Computed values

Ca₃Ni₄Cu₄ (space group I4̄2m), Ag at the Cu position, 1 out of 12 / OFR2 / density of states within about 0.4 eV of the Fermi level 0.715 states/eV per atom
Tl2Sn2S3 (space group C2/c), Ge substituting for Sn, 1 in 8 / PET-OMat-S (machine-learned potential) / substitution energy 0.40 eV